crystal	system	method	remark	result
bare TiN(100)	MoO2Br2 adsorbed on a full inhibitor layer of acetic acid (bound by AcOH → C2H3O2* + ½ H2; 5.6 per nm²), less one molecule per cell,, 1.78 nm² cell	r2SCAN+rVV10	not checked against measurements	molecular E<sub>ads</sub>, negative for exothermic adsorption -2.94 eV
hydroxylated monoclinic HfO2(-111), with 2.3 terminal OH and 2.3 bridging OH per nm²	bis(ethylcyclopentadienyl)ruthenium adsorbed on a full inhibitor layer of (dimethylamino)trimethylsilane (bound by SiMe3(NMe2) + H* → SiC3H9* + C2H7N; 3.1 per nm²), 1.31 nm² cell	transition-state theory on optB88-vdW//r2SCAN+rVV10	not checked against measurements; crowded by its periodic images; with estimated vibrations	log10 k<sub>des</sub> (k<sub>des</sub> in s⁻¹) for desorption of the intact molecule at 150 °C 9.4; log10 k<sub>des</sub> (k<sub>des</sub> in s⁻¹) for desorption of the intact molecule at 250 °C 11.1; log10 k<sub>des</sub> (k<sub>des</sub> in s⁻¹) for desorption of the intact molecule at 350 °C 12.2
bare W(110)	reaction Ta(NtBu)(NMe2)3 → C10H26N4Ta* + H* (by C-H scission; Ta(NtBu)(NMe2)3 = (tert-butylimido)tris(dimethylamido)tantalum) at a full inhibitor layer of aniline (bound by aniline → C6H6N* + ½ H2; 2.7 per nm²), less one molecule per cell,, 1.48 nm² cell, gas at 10 Pa	transition-state theory on optB88-vdW//r2SCAN+rVV10	not checked against measurements; with estimated vibrations	log10 of the rate constant of the reverse reaction in s⁻¹ at 250 °C 5.8; log10 of the probability of reaction per gas-surface collision at 250 °C -4.4
amorphous SiO<sub>2</sub> with 4.1 OH/nm²	reaction O-H* + RuCpEt(CO)2 → O-RuEt(CO)2* + CpH (RuCpEt(CO)2 = dicarbonyl(cyclopentadienyl)(ethyl)ruthenium) at a full inhibitor layer of acetic acid (bound by AcOH + OH* → C2H3O2* + H2O; 3.4 per nm²), 1.45 nm² periodic slab, gas held at 10 Pa	transition-state theory on HSE06-D3(BJ)//r2SCAN+rVV10	not checked against measurements; one patch of a glass that a learned potential made; the slab has a lower form; with estimated vibrations	log10(r<sub>net</sub> / s⁻¹) per site at 150 °C, competing reactions neglected -24.3; log10(r<sub>net</sub> / s⁻¹) per site at 250 °C, competing reactions neglected -20.0; log10(r<sub>net</sub> / s⁻¹) per site at 350 °C, competing reactions neglected -17.1
Ru (0001), bare	reaction Ru(tmm)(CO)3 → Ru(tmm)(CO)2* + CO* (Ru(tmm)(CO)3 = tricarbonyl(trimethylenemethane)ruthenium) at a full inhibitor layer of dichlorodimethylsilane (bound by SiMe2Cl2 → SiC2H5Cl2* + ½ H2; 2.5 per nm²), less one molecule per cell,, surface cell area 1.57 nm²	r2SCAN+rVV10	the inhibitors move aside, over an unknown barrier	reacting Ru-C distance at the transition state (shorter of two) 1.92 Å; longer reacting Ru-C distance at the transition state 2.24 Å; saddle-point distance d<sub>TS</sub> between the reacting Ru atoms 2.72 Å
Cu (111), bare	reaction HfCp(NMe2)3 → Hf(C5H5)(NMe2)2* + NMe2* (HfCp(NMe2)3 = (cyclopentadienyl)tris(dimethylamido)hafnium) at a full inhibitor layer of thiophene (bound by thiophene → C4H3S* + ½ H2; 4.7 per nm²), less one molecule per cell,, surface cell area 1.48 nm²	optB88-vdW//r2SCAN+rVV10	not checked against measurements; a surface atom is drawn up, over an unknown barrier; the inhibitors move aside, over an unknown barrier	reaction energy from the separated reactants to the adsorbed products 0.80 eV